Calculated properties

BaBiS2F (space group P4/nmm), (100) surface, 6.3 Å film by DFT (LDA) (remark: doubtful: it includes the strain energy of another functional's geometry) → γ_surf 0.73 J/m2
Sr2Ca2Bi2S (space group I4/mmm), (100) surface, 7.8 Å film by r2SCAN+SOC (remark: doubtful: it includes the strain energy of another functional's geometry) → γ_surf 0.68 J/m2